Q: What does DFT-HSE06 give for NdTeCl [P4/nmm]?
A: The Seebeck coefficient S_a of the undoped material at 900 K is -19 μV K⁻¹.

Task: estimate the HSE06 + SOC result for CaIn2P2 [P63/mmc].
Answer: Seebeck coefficient S of the undoped material at 600 K 111 μV K⁻¹ and Seebeck coefficient S of the undoped material at 900 K 70 μV K⁻¹

Q: What does HSE06 + SOC give for tetragonal BaGe2P2 [P42mc, no. 105]?
A: The Seebeck coefficient S_a of the undoped material at 600 K is -170 μV K⁻¹.

Task: estimate the r2SCAN + SOC result for 4H-germanium [P63/mmc, no. 194] (remark: The undoped crystal's own electrons and holes change the coefficient by 10 μV/K or more up to 10¹⁸ per cm³ at 300 K, up to 10¹⁹ at 600 K and up to 10²⁰ at 900 K, and the second set's often at heavier doping and lower temperature too. Those values, of which some even have their sign reversed, hang on the gap, and on giving electrons and holes the same relaxation time. r2SCAN usually makes a gap too narrow. HSE06 gives these bands a gap of 0.53 eV).
Answer: undoped thermopower at 600 K with ∇T along c -4 μV K⁻¹

Q: What does HSE06 + SOC give for tetragonal BaAuTeF [P4/nmm, no. 129]?
A: The Seebeck coefficient S_a of the undoped material at 600 K is -212 μV K⁻¹ and the undoped thermopower at 600 K with ∇T along c is -1225 μV K⁻¹.

Task: estimate the r2SCAN + SOC result for K2PtAs2 [Cmcm] (remark: The undoped crystal's own electrons and holes change the coefficient by 10 μV/K or more up to 10¹⁸ per cm³ at 300 K, up to 10²⁰ at 600 K and up to 10²⁰ at 900 K, and the second set's often at heavier doping and lower temperature too. Those values, of which some even have their sign reversed, hang on the gap, and on giving electrons and holes the same relaxation time. r2SCAN usually makes a gap too narrow).
Answer: Seebeck coefficient S_a of the undoped material at 300 K -774 μV K⁻¹ and Seebeck coefficient along b at zero doping and T = 300 K -10 μV K⁻¹

Task: estimate the r2SCAN + SOC result for monoclinic Ba2YAg5S6 [C2/m, no. 12].
Answer: Seebeck coefficient S of the undoped material at 900 K along the principal axis of lowest conductivity -32 μV K⁻¹

Task: estimate the r2SCAN + SOC result for hexagonal AgBiSeS [P63mc, no. 186] (remark: The undoped crystal's own electrons and holes change the coefficient by 10 μV/K or more up to 10¹⁹ per cm³ at 600 K and up to 10²⁰ at 900 K, and the second set's often at heavier doping and lower temperature too. Those values, of which some even have their sign reversed, hang on the gap, and on giving electrons and holes the same relaxation time. r2SCAN usually makes a gap too narrow. HSE06 gives these bands a gap of 0.85 eV).
Answer: Seebeck coefficient S_a of the undoped material at 300 K -790 μV K⁻¹ and undoped thermopower at 300 K with ∇T along c 358 μV K⁻¹